Computed values

crystal  symmetry  case  functional  remark  result
tetragonal MnPd2Ga  I4/mmm  -  PBEsol  -  polycrystalline longitudinal sound velocity 5.005 km/s; S-wave velocity of the polycrystalline material 2.453 km/s; Debye characteristic temperature from elastic data 339.9 K
cubic Mn7CdO12  -  neutral missing oxygen atom, 40-atom supercell, referenced to the pure elements  SOGGA  doubtful: it includes the strain energy of another functional's geometry  ΔE_f 3.9 eV
tetragonal In4BiTe3  I4/mmm  -  PBEsol  -  DOS near E_F (about ±0.4 eV) 0.359 states/eV per atom
Y3Tl  R-3m  In substituting for Tl, under +0.75% of biaxial strain in the (111) plane, 1 in 9  PBEsol  -  DOS near E_F (about ±0.4 eV) 1.222 states/eV per atom